We ran DFT (r2SCAN) on a gallium dangling bond back-bonded to three nitrogen atoms near the interface of SiO2 with the (1-100) surface of GaN (within GaN, 0.6 Å from interface no. 1) (remark: one site in one model; the same calculation in HSE06 failed its lab check on Si and SiC) and found that its thermodynamic charge-state transition energy (+1/0) from the valence band top of GaN is 2.17 eV.
When oxygen vacancy near the interface of (0001)-oriented GaN with Al2O3 (0.8 Å into amorphous Al2O3 from interface 1 (Ga face, (0001), of GaN)) is calculated with DFT (r2SCAN) (remark: one site in one model; a metastable level in HSE06; a lower structure may be missing; the same calculation in HSE06 missed its lab check), the thermodynamic charge-state transition energy (+2/+1) from the valence band top of GaN is 1.62 eV.
When interstitial H near the pseudomorphic Al0.25Ga0.75N/GaN(0001) interface (2.5 Å into the Al0.25Ga0.75N from interface 1, the Ga face, (0001), of GaN against Al0.25Ga0.75N, bonded to 1 Ga + 1 N at charge +1, bonded to 1 Al + 2 Ga at charge -1) is calculated with HISS (remark: one site in one model; its depth differs with its charge; the same calculation in HSE06 missed its lab check), the thermodynamic charge-state transition energy (+1/-1) from the valence band top of GaN is 3.27 eV.